Simulation summary

- purple plague (gold dialuminide) (Fm-3m, cubic): vdW-DF2 (remark: doubtful: it includes the strain energy of another functional's geometry) E_form -0.41 eV per atom; vs observed: formation enthalpy = -30.2 kcal/mol (298 K)
- W₃Mo₃RuIr (R3, rhombohedral), neutral ruthenium-on-iridium antisite, 32-atom simulation cell, with respect to the elemental phases: PET-MAD-S 1.6 (machine-learned potential) E_form 0.61 eV
- Ga₂BN₂P(100) surface (Imm2, orthorhombic), 4.8 Å thick: HISS ionization potential 6.13 eV
- Fe₂Pt₂PdNi₂(100) surface (C2/m, monoclinic), 8.1 Å thick: DFT-PBEsol surface energy 2.51 J m-2
- Au₂Cu₂SnBi (I4mm, tetragonal): DFT-HSE06 calculated band gap 0.00 eV
- Hf₂SnS₅Se, vanadium replacing hafnium (next to 6 S) in a sheet, 1 out of 6: DFT-r2SCAN E_vac − E_CBM 6.10 eV
- double perovskite strontium nickel tungstate (I4/m, tetragonal), copper replacing nickel, 1 out of 4: DFT-r2SCAN (remark: doubtful: the cell's symmetry or starting geometry may have kept it from a lower structure) lattice parameter a 5.588 Å, lattice constant c 7.891 Å
- MgTi₄InN₂ (P-6m2, hexagonal), phosphorus replacing nitrogen, 1 out of 8: HSE12 (remark: doubtful: the cell isn't fully relaxed) electronic density of states near the Fermi level (within about 0.4 eV) 0.333 states/eV per atom
- Pb₄Cd₃SeTe₆ (P-1, triclinic), neutral tellurium-on-lead antisite (next to 1 Se and 5 Te), 28-site supercell: B3PW91 calculated maximum gap around the Fermi energy 1.028 eV, calculated occupied-unoccupied gap 1.028 eV
- Pd₅AuCu₂ (I4/mmm, tetragonal), cadmium replacing copper, x_Cd = 25%: DFT-HSE06 electronic density of states near the Fermi level (within about 0.4 eV) 0.549 states/eV per atom
- B-V2O5 (C2/c), Pt substituting for V, 1 in 8: DFT (LDA) total spin magnetic moment of the cell 0.999 μB, largest single-site spin moment (m_max) 0.381 μB
- beta1-trinickel silicide, manganese replacing silicon, 1 out of 8: DFT-r2SCAN electronic density of states near the Fermi level (within about 0.4 eV) 0.586 states/eV per atom, spin polarization near the Fermi level -23.45 %, total spin magnetic moment of the cell 7.906 μB, largest single-site spin moment (m_max) 3.740 μB
- alpha-elemental tin (Fd-3m, cubic), iron on a lattice site, x_Fe = 6.25%: DFT-PBEsol electronic density of states near the Fermi level (within about 0.4 eV) 0.496 states/eV per atom, total spin magnetic moment of the cell 3.219 μB, largest single-site spin moment (m_max) 2.755 μB
- Rh2NiAl4 (R-3m), (11-20) surface, 10.3 Å film: DFT-r2SCAN avg. NN distance r_NN 2.481 Å, extent of the slab's atomic coordinates along the surface normal 8.331 Å, min. internuclear distance 2.418 Å
- MgLaAu₄Zn₂(10-10) surface (R-3m, rhombohedral), 3.9 Å thick: PET-MAD-S 1.6 (machine-learned potential) surface energy 1.01 J m-2
- Mg₂Y₃Au₃In(010) surface (Amm2, orthorhombic), 19.5 Å thick: DFT-HSE06 electron work function 3.50 eV
- Ba₃CaSn₂O₉ (P-3m1, trigonal), neutral oxygen vacancy (next to 1 Ca and 1 Sn), 30-atom simulation cell, with respect to the elemental phases: DFT-r2SCAN E_form -0.37 eV
- CaMg₅Cu₂(010) surface (Immm, orthorhombic), 8.2 Å thick: HSEsol calculated band gap 0.00 eV
- Ca₃ZnAl₃Sn₂ (P31m, trigonal), indium replacing tin, 1 out of 12: DFT-r2SCAN lattice parameter a 7.328 Å, lattice constant c 4.492 Å, doped-site bond distance d_avg, averaged over the 9 nearest neighbours 3.063 Å, change in cell volume per atom -0.042 %
- In₂Ga₃BAs₆ (Pmm2, orthorhombic), neutral gallium-on-indium antisite (site 1 of 2), 24-site supercell: HISS calculated maximum gap around the Fermi energy 1.099 eV, calculated occupied-unoccupied gap 1.099 eV
- AgPb₂ClBr₄ (C2/m, monoclinic), tin replacing lead, 1 out of 6: vdW-DF-cx calculated maximum gap around the Fermi energy 1.976 eV, calculated occupied-unoccupied gap 1.976 eV
- NaBa₃SrTa₃O₁₂ (R-3m, rhombohedral): B3PW91 (remark: doubtful: it includes the strain energy of another functional's geometry) alloy formation enthalpy from the Im-3m parent compounds NaBa₄Ta₃O₁₂ and NaSr₄Ta₃O₁₂ 1.548 meV atom⁻¹
- SnSi₃ (C2/m, monoclinic), gallium replacing tin, x_Ga = 25%: r²SCAN+rVV10 electronic density of states near the Fermi level (within about 0.4 eV) 0.090 states/eV per atom
- InAl7As8 (Pmm2), neutral As vacancy (site 2 of 6), 32-atom cell: r²SCAN+rVV10 (remark: doubtful) calculated maximum gap around the Fermi energy 0.433 eV